Computed values

r²SCAN predicts that Sn on Ga's site with added F near the interface of amorphous SiO2 on amorphous InGaZnO4 (model 2) (2.5 Å into the amorphous InGaZnO4 from interface 1) (remark: one site in one model; includes a wider rearrangement of the stack; not checked against measurements) has an Eb(F) referenced to F interstitial 7.0 Å inside a-InGaZnO4, bound > 0, EF = EV of a-InGaZnO4 of -0.37 eV, an EB, positive when bound, relative to interstitial F 7.0 Å deep in amorphous InGaZnO4, EF at the centre of the amorphous InGaZnO4 gap of 0.17 eV and an Eb (positive if bound) vs. interstitial F 7.0 Å into amorphous InGaZnO4, EF at the conduction band minimum of amorphous InGaZnO4 of 0.17 eV.
r²SCAN predicts that an O atom (bonded to 2 In and 1 Ga; 3.28 Å from the defect) at an O vacancy holding one H (charge -1; as H on metal; the missing O was bonded to 2 In and 1 Ga; nearest metals Zn at 1.7 Å, In at 2.0 Å, In at 2.5 Å, Zn at 3.0 Å and Ga at 3.5 Å) in melt-quenched amorphous InGaZnO4 (quench rate 270 K/ps) (remark: such values missed their lab check; a learned potential made the glass; it may ionize in a larger cell; metals trap two of the electrons, and in HSE06 such forms are almost never as stable as charge +1) has a nuclear quadrupole coupling constant C_Q of ¹⁷O of 5.67 MHz and a quadrupolar asymmetry parameter ηQ of 0.34.
RPBE//r²SCAN+rVV10 predicts that the etch reaction MgO(s) + 2 Hacnac(g) → Mg(acnac)2(g) + H2O(g) (acnac = 4-iminopent-2-en-2-olate) of MgO (bulk) (Fm-3m) (remark: only r2SCAN+rVV10 has a lab check's verdict) has an energy change of the overall reaction per etched atom of 0.34 eV.
r²SCAN+rVV10 predicts that a free-standing (001) film of 6 cation layers cut from brookite (Pbca) TiO2 (indexed on a 9.2 × 5.4 × 5.1 Å cell, in-plane lattice relaxed, with areas as cut, bare) (remark: not checked against measurements; the k-mesh can miss a band edge) has a depth of the bulk conduction band minimum below the mean vacuum level of the two faces of 4.78 eV.
HSE06 on r²SCAN geometries predicts that Cl_i at the Cd-terminated core of the 30° Shockley partial in CdTe (F-43m) (Burgers vector 1/6⟨112⟩, line along ⟨110⟩, glide plane (111), core structure: glide set, unreconstructed, one defect per 18.5 Å of line) (remark: the same calculation in r2SCAN missed its lab check in Si; includes the potential of a charged line, which depends on the cell) has an Eb to the dislocation (Eb > 0 attractive), EF − E_VBM = 0.38 eV of 0.81 eV and an Eb to the dislocation (Eb > 0 attractive), EF − E_VBM = 1.46 eV of 1.47 eV.
r²SCAN+rVV10 gives a shorted capacitor of wurtzite AlN (0001) between Al(111) electrodes (10 cation planes thick, fcc Al strained to fit the film, abrupt single-domain model, planes counted from the interface that the polarization points away from) (remark: not checked against measurements; an electrode reconstructed) a DOS at the Fermi level in cation layer 1 of 0.0036 per eV per cation, a DOS at the Fermi level in cation layer 2 of 0.00034 per eV per cation, a DOS at the Fermi level in cation layer 3 of 3.3e-05 per eV per cation, a DOS at the Fermi level in cation layer 4 of 3.4e-06 per eV per cation, a DOS at the Fermi level in cation layer 5 of 7.9e-07 per eV per cation and a DOS at the Fermi level in cation layer 6 of 2.9e-06 per eV per cation.
r²SCAN on r²SCAN+rVV10 geometries predicts that the reaction Si-H + NH3 → Si-NH2 + H2 of one molecule with one Si-H bond in amorphous hydrogenated silicon nitride (SiN:H) with 20 atomic percent hydrogen (simulation cell Si44N62H26) (at one 1.48 Å bond picked for a low transition state, with the attacked Si bonded to H at 1.48, N at 1.72, N at 1.73 and N at 1.75 Å, and the leaving H to 1 Si) (remark: not checked against measurements; the glass is a bond-switching model) has a pre-reactive complex energy relative to the separated reactants (free molecule and empty glass) of 0.57 eV.
r²SCAN+rVV10 gives the reaction HfCp(NMe2)3 → Hf(C5H5)(NMe2)2* + NMe2* (HfCp(NMe2)3 = (cyclopentadienyl)tris(dimethylamido)hafnium) at a full inhibitor layer of isopropanol (bound by iPrOH → C3H7O* + ½ H2; 4.0 per nm²) on clean (110) surface of tungsten (1.48 nm² cell) (remark: not checked against measurements; a product has no bond to the surface, and might desorb) a reaction energy with the products still adsorbed, referenced to the separated reactants of 1.06 eV.